- SrP3 in C2/m: r2SCAN+rVV10 modulus of elasticity in shear 29 GPa, Young's modulus 74 GPa
- Cu4Ga3AlTe8 in C2, interstitial H: the study of a defect (r2SCAN+rVV10, against HSE06's band edges) defect formation energy for a midgap Fermi level, minimized over the allowed atomic chemical potentials 1.81 eV
- TlSbO3 in P-31c: r2SCAN+rVV10 magnetic moment per atom 0.00 μB per atom
- Cu₂Mg₇O₉ in I4/mmm, #139: DFT-HSE06 (remark: the magnetic order is undecided) maximum magnetic moment on an individual atom 0.75 Bohr magnetons, magnetisation μ_0M 0.00 T, FM stabilisation energy against the most favourable competing order -16 meV per magnetic atom
- BaHf3V8O24 in P-1: DFT-HSE06 V/N 14.3 Å³/atom
- sainfeldite (Ca₅(HAsO₄)₂(AsO₄)₂·4H₂O): DFT-r2SCAN magnetic moment per atom 0.00 μB per atom
- Hf5N6 in C2/m: DFT-r2SCAN theoretical density 11.90 g cm⁻³, energy relative to competing phases 11 meV atom⁻¹, E_coh 7.39 eV atom⁻¹, electronic DOS g(E_F) 0.22 per eV per atom
- YHfAu₅ in P4/nmm, #129: DFT-r2SCAN bulk modulus K 137 GPa
- MnFeTiSb₂(PO₄)₆ in P1, #1: r2SCAN+U (remark: the magnetic order is undecided) magnetic moment per atom 0.26 μB per atom
- Li12OsMo5O24 in P1: DFT-HSE06 V/N 13.4 Å³/atom
- hexagonal digallium trisulfide, (10-11) slab: DFT-r2SCAN surface energy 0.60 J m⁻²
- Ca₂Zr₄Ru₃O₂ in I4/mmm, #139: DFT-r2SCAN bulk modulus K 149 GPa